Simulation summary

crystal  space group  system  method  remark  Bader charge of the Co atom in charge state +1 [e]  Bader charge of the Co atom in charge state 0 [e]  Bader charge of the Co atom in charge state -1 [e]
2H-WS2  P63/mmc  Co on W's site  r2SCAN+rVV10  this charge state isn't settled  0.72  0.76  0.60